{"formula": "a-InGaZnO4 at a low density of 5.53 g/cm³", "case": "O atom (bonded to 1 In and 2 Ga at 1.86 to 2.06 Å), defect-free, melt-quenched sample 3", "xc": "r2SCAN with semicore states", "remark": "such values missed their lab check; a learned potential made the glass", "quadrupole coupling C_Q of ¹⁷O [MHz]": 4.33}
{"formula": "wz-Al0.67Sc0.33N with a cation-site Y concentration of 4.17%", "case": "unstressed single-domain crystal, disorder represented by a single Al30Sc16Y2N48 quasirandom cell", "xc": "PBEsol", "remark": "not checked against measurements", "piezoelectric constant e33 [C/m²]": 2.82, "piezoelectric constant e31 [C/m²]": -0.79, "piezoelectric constant e15 [C/m²]": -0.25, "piezoelectric constant e31,f of a clamped film [C/m²]": -2.94}
{"formula": "Y-doped monoclinic Hf0.5Zr0.5O2 (P21/c) with Y on 6.25% of cation sites and charge-compensating vacancies on 1.56% of O sites", "case": "lattice-matched to the polar phase's (001) plane under -2% biaxial strain, own minimum-energy orientation, cation disorder from a single Hf15Zr15Y2O63 SQS", "xc": "r2SCAN+rVV10", "remark": "not checked against measurements", "mean static permittivity (at fixed strain)": 17.3, "static permittivity normal to the film (at fixed strain, with its long axis along the film's normal and its twofold axis in the film's plane)": 15.2, "mean optical permittivity": 4.68, "lowest principal static permittivity (at fixed strain)": 14.9, "middle principal static permittivity (at fixed strain)": 18.1, "highest principal static permittivity (at fixed strain)": 18.8}
{"formula": "rock salt AlN with Sc on 16.7% of the cation sites", "case": "stress-free, one quasi-random Al40Sc8N48 cell", "xc": "r2SCAN+rVV10", "effective coordination number of Al": 5.9, "mean bond length of Al [Å]": 2.043, "effective coordination number of Sc": 5.9, "mean bond length of Sc [Å]": 2.139, "effective coordination number of N": 5.9, "mean bond length of N [Å]": 2.056}
{"formula": "bare β-Si3N4(0001)", "case": "band of the N-C stretch of CH3 bonded to N (mixed with the rock of CH3 bonded to C; the higher in wavenumber of 2 such; one mode per cell) at the reacting site after the step Hf(NEtMe)4 → Hf(NEtMe)3* + NEtMe*, 1.5 nm² cell", "xc": "r2SCAN+rVV10", "remark": "not checked against measurements; the product may have lower forms", "infrared intensity (per cell, field normal to the surface) [km/mol]": 24}
{"formula": "gas-phase reaction Fe(hfac)3 → Fe(hfac)2 + hfac", "case": "hfac: hexafluoroacetylacetonato", "xc": "a collision-limit estimate on ωB97M-V//PBE0-D3(BJ)", "remark": "not checked against measurements; a ground state's spin is unsure", "log10 of an upper bound on the high-pressure rate constant in s⁻¹ (200 °C)": -3.1, "log10 of an upper bound on the high-pressure rate constant in s⁻¹ (300 °C)": 1.2, "log10 of an upper bound on the high-pressure rate constant in s⁻¹ (400 °C)": 4.1}
{"formula": "amorphous In-Ga-Zn oxide (In:Ga:Zn = 1:2:1)", "case": "O atom (neighbours Ga at 1.85 Å (which has 4 O), Zn at 1.90 Å (4 O), Zn at 1.97 Å (5 O)), defect-free, quenched sample 3, 1 eV broadening, energy scale calibrated to ZnO's measured peak", "xc": "LAK with a full core hole on r2SCAN geometries", "remark": "not checked against measurements; a learned potential made the glass", "peak cross-section of the O K-edge absorption (1st of 2 peaks) [Mb]": 1.23, "peak cross-section of the O K-edge absorption (2nd of 2 peaks) [Mb]": 0.57}
{"formula": "polar Pca2₁ ZrO2 containing Sr on 3.12% of cation sites together with compensating O-site vacancies on 1.56% of O sites", "case": "(111) epitaxial film, biaxial strain of +2%, alloy modelled by one Zr31SrO63 SQS, spatially uniform switching where the spacer layers turn polar and the polar layers turn into spacers", "xc": "LDA", "remark": "not checked against measurements", "switching barrier [meV per formula unit]": 28.2, "energy of the reversed state relative to the start, with the dopants left in place [meV per formula unit]": 12.9, "spontaneous polarization (half the charge switched along c) [μC/cm²]": 46.9}
{"formula": "hexagonal Pd2Si", "sg": "P-62m", "case": "O bound to the Pd vacancy, most stable of the nonequivalent Pd vacancy sites, O neighboring 2 Si", "xc": "r2SCAN+rVV10 on rescaled r2SCAN geometries", "remark": "not checked against measurements; the whole cell distorts, so it may depend much on the cell's size", "binding energy of interstitial O to the vacancy (positive if they attract, without zero-point energy) [eV]": 1.20, "binding energy of interstitial O to the vacancy (positive if they attract, with zero-point energy from r2SCAN) [eV]": 1.19}
{"formula": "antiparallel-stacked heterobilayer of ZrS2 atop GaSe with the stacking sequence AbbA BaC", "case": "site letters run upward, cations lowercase and anions uppercase, layers constrained to equal in-plane lattice constants", "xc": "rev-vdW-DF2", "remark": "not checked against measurements", "electrostatic potential step (vacuum above minus below) [mV]": -67.4, "interlayer shear mode of rigid layers [cm-1]": 12.9, "interlayer breathing mode of rigid layers [cm-1]": 32.2}
{"formula": "initially bare rutile TiO2(110), after replacing 5.2 O per nm² by 2 Br each", "case": "1.15 nm² cell", "xc": "r2SCAN+rVV10", "remark": "a rebuilt layer, which a real surface needn't reach; from a provisional projection; sensitive to the slab's thickness", "mean ICOHP of the intact back bonds to O before the modification (lifted surface Ti bonded to 3 Br of the added atoms) [eV]": -3.47, "mean ICOHP of the intact back bonds to O after the modification (lifted surface Ti bonded to 3 Br of the added atoms) [eV]": -6.65}
{"formula": "amorphous InGaZnO_x (In/Ga/Zn molar ratio 1/1/2)", "case": "O atom (bonded to 1 In and 3 Zn; 3.29 Å from the defect) at interstitial H (charge +1; as a hydroxyl; nearest metals In at 2.5 Å, In at 2.6 Å, Zn at 2.7 Å, In at 2.8 Å and Zn at 2.8 Å)", "xc": "r2SCAN", "remark": "such values missed their lab check; a learned potential made the glass", "quadrupole coupling C_Q of ¹⁷O [MHz]": 4.09, "field-gradient asymmetry η": 0.36}
{"formula": "Si–N bond cleavage in Si(OH)3-NHCH3 (a cluster model of SiCN) by HF in aqueous solution", "case": "3 additional explicit water molecules, 1 M etchant, associative mechanism", "xc": "DLPNO-CCSD(T)/CBS//B3LYP-D4 plus ωB97M-V/SMD solvation", "remark": "this method missed its lab check; ωB97M-V's Si-N barriers are far below those from measured etch rates", "Gibbs energy barrier at 25 °C (largest rise from the reactants or any minimum reached first) [kJ/mol]": 21.0, "log10 of the Eyring rate per bond in s⁻¹ (25 °C, 1 mol/L of etchant)": 9.1}
{"formula": "regular Hf–O bond near the interface between amorphous InGa3Zn2O8 and amorphous HfO2 on top of it", "case": "1.6 Å into the amorphous HfO2 from interface 2, total charge 0, reaction: Hf-O + HF → Hf-F + H-O", "xc": "RPBE", "remark": "one path at one site in one model; the start was held apart, and is no minimum; not checked against measurements", "reaction energy (final less initial state) [eV]": -1.01}
{"formula": "OH-terminated 4H-SiC(0001) (one OH per surface Si atom)", "case": "etch step (*C)3Si(OH) + HF(g) + H2O(g) → (*C)2SiF(OH) + *CH + H2O(g) (HF breaking the Si-C back bond, with H2O as the proton's relay), periodic slab with a lateral area of 0.98 nm²", "xc": "r2SCAN+rVV10", "remark": "not checked against measurements; on the hexagonally stacked one of this polytype's two terraces", "co-adsorption energy of both molecules before reaction (negative if bound) [eV]": -1.11, "reaction energy (from the separated reactants to the separated products) [eV]": 1.54, "reaction energy (from the separated reactants to the separated products, at the best site found) [eV]": 1.32, "reaction energy (from the separated reactants to the adsorbed products, before desorption) [eV]": 1.07}
{"formula": "wz-ZnO with a cation-site Mg concentration of 16.7%", "case": "(0001) film, biaxial strain ε = -2%, one Zn40Mg8O48 quasirandom cell, no domain walls", "xc": "r2SCAN+rVV10", "remark": "not checked against measurements", "elastic constant C11 [GPa]": 214, "elastic constant C12 [GPa]": 136, "elastic constant C13 [GPa]": 122, "elastic constant C33 [GPa]": 255, "elastic constant C44 [GPa]": 34}